film of P4_2/nmc ZrO2(001) on F-43m BN(100), fit 2 by r²SCAN+rVV10 with HSE06 band edges -> valence offset (film less substrate) -2.18 eV, conduction offset (film less substrate) -2.28 eV
film of I-42d ZnSiAs2(100) on I4_1/amd TiO2(112) by r²SCAN+rVV10 with HSE06 band edges -> valence offset (film less substrate) 2.90 eV, conduction offset (film less substrate) 0.997 eV
Fm-3m Cu(111) grown on P-3m1 MgCl2(0001), fit 2 by r²SCAN+rVV10 (remark: this method failed a lab check: work of separation) -> work of separation 0.268 J/m²
InGaAs (31.25% In)–InGaAs (87.5% In) heterointerface grown on In0.375Al0.625As(001) by HSE06 + SOC -> electron barrier from the first layer into the second -0.215 eV, hole barrier from the first layer into the second -0.128 eV, theoretical first layer's gap 0.719 eV, theoretical second layer's gap 0.376 eV